Calculated properties

r2SCAN run on rhombohedral ordered LiTa0.5Nb0.5O3 in R-3 finished: volume = 10.6 A^3/atom
r2SCAN run on hexagonal GaN5Sr6 in P6_3/mcm, neutral point defect V(Sr), 24-atom cell finished: average nearest-neighbor outward relaxation at the defect site = 0.184 angstrom, largest displacement of a host atom = 0.432 angstrom
r2SCAN run on tetragonal AsNbSi in P4/nmm, (100) facet, 7.0 Å film finished: density of electronic states g(E) within roughly 0.2 eV on either side of the Fermi level = 0.499 states/eV per atom
PBE run on HfTiO4 in I-4m2 (remark: doubtful) finished: cell length c = 10.15 angstrom
r2SCAN run on TaW in Cmmm, (100) surface, 14.4 Å film finished: calculated energy gap = 0.00 eV
PW91 run on tetragonal CoFe3 in P4/mmm, (110) facet, 7.9 Å film finished: magnetic moment = 2.42 μB/atom
r²SCAN+rVV10 run on TaN in P63/mmc, (10-10) surface, 5.0 Å film finished: density of electronic states g(E) within roughly 0.2 eV on either side of the Fermi level = 0.490 states/eV per atom
MACE-MPA-0 (machine-learned potential) run on trigonal MoTaW in P3m1, (11-20) facet, 4.5 Å film finished: γ_surf = 2.79 J m⁻²
PBE+D3(BJ) run on orthorhombic ordered Sb2Se1.5Te1.5 in Pmn2_1 finished: bulk modulus K = 32 GPa
PW91 run on Li2HfWO6 in R3, Sc substituting for Hf, 1 in 4 finished: maximum spin magnetic moment on a single atom = 0.138 Bohr magnetons
PBE+D3(BJ) run on 2H-vanadium disulfide, 2D form, 2 layers finished: cleaving energy = 0.58 J m⁻²
PBEsol run on trigonal ordered In0.75Ga0.25N in P3m1, neutral point defect V(In) (site 2 of 3), 32-atom cell, from the pure elements (remark: doubtful: it includes the strain energy of another functional's geometry) finished: E_f = 6.32 eV